| Compound | System | Method | Remark | Result |
|---|---|---|---|---|
| a free-standing (110) film of 8 cation layers cut from polar orthorhombic (Pca21) ZrO2 | polar axis c, with 1 HCl taken up on each face per 37 Å² cell | r²SCAN+rVV10 | the same calculation in HSE06 missed its lab check; sensitive to the arrangement of H; the k-mesh can miss a band edge | ionisation energy (from the bulk band edge, mean of both faces) 8.04 eV |
| substrate-free Hf₀.₅Zr₀.₅O₂ film 5 cation layers thick, cut parallel to the (1̄11) plane of the monoclinic P21/c crystal | alternating Hf and Zr planes, 1 O per surface per 44 Å² cell replaced by 2 Cl each | r²SCAN+rVV10 | the same calculation in HSE06 missed its lab check; the k-mesh can miss a band edge | ionisation energy (from the bulk band edge, face with the higher vacuum level) 8.07 eV; ionisation energy (from the bulk band edge, face with the lower vacuum level) 8.04 eV |
| a free-standing (210) film of 12 cation layers cut from antipolar orthorhombic (Pbca) HfO2 | indexed on a 10.0 × 5.2 × 5.0 Å cell, bare | one-shot HSE06 on r²SCAN+rVV10 orbitals and geometries | not checked against measurements; the k-mesh can miss a band edge | ionisation energy (mean of both faces) 6.66 eV; electron affinity (mean of both faces) 1.41 eV; calculated band gap (counting any surface states) 5.25 eV |